La3Ag4Sn4 (space group C2/m), Sr substituting for La (6-fold site), 1 in 9 by PBEsol => energy of substitution 0.58 eV